L21 Ni2MgSn by PBEsol => electronic DOS in a window of about ±0.2 eV centered on the Fermi energy 0.492 states/eV per atom, average v_F 6.572 10⁵ m/s, Voigt–Reuss–Hill shear modulus 53.23 GPa, polycrystalline Young's modulus (Hill) 140.4 GPa, C11 162.3 GPa, C12 113.0 GPa
PdPtNi2O4 [No. 12] by PBE => electronic DOS in a window of about ±0.2 eV centered on the Fermi energy 0.667 states/eV per atom
Ti2SiPb [No. 187], on the lattice of Ti2SiGe by r²SCAN => electronic DOS in a window of about ±0.2 eV centered on the Fermi energy 0.544 states/eV per atom, average v_F 3.303 10⁵ m/s
Mg2Sn3O5 [No. 119], on the lattice of Mg2Zn3O5 by PBEsol => electronic DOS in a window of about ±0.2 eV centered on the Fermi energy 0.219 states/eV per atom
TaWCo6 [No. 187], +1.5% biaxial strain in the (0001) plane, other dimensions held by rSCAN => electronic DOS in a window of about ±0.2 eV centered on the Fermi energy 0.898 states/eV per atom
CoTiO2Br2, 2D slab, -2% uniaxial strain in its plane, at right angles to a shortest lattice vector by PBEsol (remark: doubtful) => electronic DOS in a window of about ±0.2 eV centered on the Fermi energy 0.319 states/eV per atom, spin polarization near the Fermi level -86.80 %
TiVTe4, sheet by PBEsol => electronic DOS in a window of about ±0.2 eV centered on the Fermi energy 0.596 states/eV per atom, spin polarization near the Fermi level 28.49 %, largest on-site spin moment 1.076 μ_B
MnSnNP [No. 156], +0.5% uniaxial strain along [1-100] by PBEsol => electronic DOS in a window of about ±0.2 eV centered on the Fermi energy 0.511 states/eV per atom, average v_F 3.075 10⁵ m/s, spin polarization near the Fermi level -26.19 %, largest on-site spin moment 2.010 μ_B, strain energy per atom 0.115 meV atom⁻¹, uniaxial normal stress (compression negative) 0.474 GPa
Li2MgPbGe2 [No. 160] by r²SCAN => electronic DOS in a window of about ±0.2 eV centered on the Fermi energy 0.181 states/eV per atom
Ni3Cu3Sn2 [No. 25] by r²SCAN+rVV10 => electronic DOS in a window of about ±0.2 eV centered on the Fermi energy 0.515 states/eV per atom
RuRh [No. 12], -1.6% biaxial strain in the (100) plane by PBE => electronic DOS in a window of about ±0.2 eV centered on the Fermi energy 1.137 states/eV per atom, average v_F 5.162 10⁵ m/s, strain energy per atom 15.91 meV atom⁻¹, average in-plane normal stress (+ tensile, − compressive) -11.56 GPa
Mn3FeGe4 [No. 146], at 2 GPa by PBE => electronic DOS in a window of about ±0.2 eV centered on the Fermi energy 0.524 states/eV per atom, spin polarization near the Fermi level -51.84 %, largest on-site spin moment 2.024 μ_B